| compound | symmetry | case | expt. | method | result |
|---|---|---|---|---|---|
| Ti2WMoSi4 | Pmm2, no. 25 | Zr at the Ti position (next to 6 Si, 2 Ti and 4 W), 1/8 substitution | - | GGA-PBEsol | ΔE_sub 0.51 eV |
| HfZrTiN3 | Imm2, no. 44 | neutral Ti-on-Hf antisite, 30-atom cell, chemical potentials of the pure elements | - | GGA-PBEsol | defect formation enthalpy ΔH_f 0.09 eV |
| SiC | P63/mmc | (10-10) surface, 7.4 Å film | SiC (phase not stated): mean surface energy = 2.8 J/m² (ceramic) | non-SCC DFTB (tight binding) | γ_surf 1.46 J/m2 |
| FeCl2 | R-3m, no. 166 | free-standing 2D crystal, 2 monolayers | - | LDA (VWN) | near-Fermi-level density of states (DOS, window half-width ≈ 0.2 eV) 0.829 states/eV per atom; spin polarisation in the vicinity of the Fermi level -100 %; highest spin magnetic moment among all atomic sites 3.491 μB |